Calculated properties

At the HSE06 with spin–orbit coupling level, positive charge carriers (holes) in orthorhombic BaCa2(CO3)2F2 (#63) shows a Seebeck coefficient at 300 K and a carrier concentration of 1e+18 cm⁻³ of 718 uV/K, a Seebeck coefficient at 300 K and a carrier concentration of 1e+19 cm⁻³ of 520 uV/K, a Seebeck coefficient at 300 K and a carrier concentration of 1e+20 cm⁻³ of 324 uV/K and a Seebeck coefficient at 300 K and a carrier concentration of 1e+21 cm⁻³ of 141 uV/K.
According to r2SCAN with spin–orbit coupling, BaCuScTeSe2 (Cmcm) (remark: The undoped crystal's own electrons and holes change the coefficient by 10 μV/K or more up to 10¹⁸ per cm³ at 600 K and up to 10¹⁹ at 900 K, and the second set's often at heavier doping and lower temperature too. Those values hang on the gap, and on giving electrons and holes the same relaxation time. r2SCAN usually makes a gap too narrow. HSE06 gives these bands a gap of 0.93 eV) has an intrinsic Seebeck coefficient at 300 K of 276 uV/K, an intrinsic Seebeck coefficient at 600 K of 120 uV/K and an intrinsic Seebeck coefficient at 900 K of 71 uV/K.
According to HSE06 with spin–orbit coupling, conduction-band electrons in half-Heusler ScPdSb has a Seebeck coefficient at 300 K and a carrier concentration of 1e+18 cm⁻³ of -600 uV/K, a Seebeck coefficient at 300 K and a carrier concentration of 1e+19 cm⁻³ of -403 uV/K, a Seebeck coefficient at 300 K and a carrier concentration of 1e+20 cm⁻³ of -210 uV/K and a Seebeck coefficient at 300 K and a carrier concentration of 1e+21 cm⁻³ of -58 uV/K.
At the DFT-r2SCAN level, orthorhombic ScUS3 (#63) (at 600 K) shows a κL,a of 2.9 W/m·K, a phonon thermal conductivity along b of 1.4 W/m·K and a LTC along the c-axis of 1.9 W/m·K.
At the r2SCAN+U and HSE06 level, triclinic NiGeO2 (#1) (remark: signs depend on the cell's orientation) shows a piezoelectric strain coefficient d21 of -2.7 pC/N, a piezoelectric strain coefficient d22 of -11.0 pC/N, a piezoelectric strain coefficient d23 of -33.2 pC/N, a piezoelectric strain coefficient d24 of 18.5 pC/N, a piezoelectric strain coefficient d25 of -57.1 pC/N and a piezoelectric strain coefficient d26 of 26.6 pC/N.
According to HSE06 with spin–orbit coupling, conduction-band electrons in rhombohedral AgBiTe2 (#166) has a Seebeck coefficient at 900 K and a carrier concentration of 1e+18 cm⁻³ of 21 uV/K, a Seebeck coefficient at 900 K and a carrier concentration of 1e+19 cm⁻³ of 2 uV/K, a Seebeck coefficient at 900 K and a carrier concentration of 1e+20 cm⁻³ of -133 uV/K and a Seebeck coefficient at 900 K and a carrier concentration of 1e+21 cm⁻³ of -106 uV/K.
According to r2SCAN+rVV10, tetragonal Ga2GeTe (#122) (at 300 K) has a frequency below which phonons contribute 50% of κL of 45 cm⁻¹ and a frequency below which phonons contribute 90% of κL of 92 cm⁻¹.
According to DFT-r2SCAN, orthorhombic SrCuScSe2S (#63) (at 600 K) has a κL,a of 2.1 W/m·K, a phonon thermal conductivity along b of 1.0 W/m·K and a LTC along the c-axis of 1.4 W/m·K.
At the DFT-r2SCAN level, Pd6ScO8 (Fm-3m) shows a maximum phonon energy of 80 meV.
At the HSE06 with spin–orbit coupling level, holes in α-V2O5 (Pmmn) shows a maximum S²σ/τ at 300 K of 17 ×10¹⁰ W/(m K² s), a maximum S²σ/τ at 600 K of 39 ×10¹⁰ W/(m K² s) and a maximum S²σ/τ at 900 K of 54 ×10¹⁰ W/(m K² s).
According to DFT-r2SCAN, cubic AlCr5Se8 (#216) has a closest Al–Se contact distance of 2.43 Å and a closest Cr–Se contact distance of 2.48 Å.
At the DFT-r2SCAN level, CaMnSn (P4/nmm) (at 600 K) shows a phonon frequency at 50% of cumulative κ_lat (grain size 100 nm) of 60 cm⁻¹ and a phonon frequency at 90% of cumulative κ_lat (grain size 100 nm) of 153 cm⁻¹.
According to HSE06 with spin–orbit coupling, conduction-band electrons in monoclinic AlPO4 (#4) has a Seebeck coefficient at 600 K and a carrier concentration of 1e+18 cm⁻³ of -509 uV/K, a Seebeck coefficient at 600 K and a carrier concentration of 1e+19 cm⁻³ of -313 uV/K and a Seebeck coefficient at 600 K and a carrier concentration of 1e+20 cm⁻³ of -135 uV/K.
At the r2SCAN+rVV10 level, SnGeSe2 (Pmn21) (remark: without LO-TO splitting) shows a highest phonon wavenumber at q = 0 (without LO–TO splitting) of 221 cm⁻¹.
At the HSE06 with spin–orbit coupling level, positive charge carriers (holes) in orthorhombic RbPO2F2 (#62) (remark: The holes are so heavy that they may hop rather than move in bands, which the calculation assumes) shows a Seebeck coefficient at 300 K and a carrier concentration of 1e+18 cm⁻³ of 775 uV/K, a Seebeck coefficient at 300 K and a carrier concentration of 1e+19 cm⁻³ of 576 uV/K, a Seebeck coefficient at 300 K and a carrier concentration of 1e+20 cm⁻³ of 378 uV/K and a Seebeck coefficient at 300 K and a carrier concentration of 1e+21 cm⁻³ of 177 uV/K.
According to DFT-HSE06, K2GeAs2 (Ibam) has a high-frequency dielectric constant ε∞ of 5.92, a refraction index of 2.43, a birefringence Δn of 0.629, a reflectivity below the band gap of 0.174 and an electronic polarisability of 22.4 Å³ per formula unit.